Calculated properties

vdW-DF-cx run on TaWS3Se (Cm) finished: calculated bandgap = 0.00 eV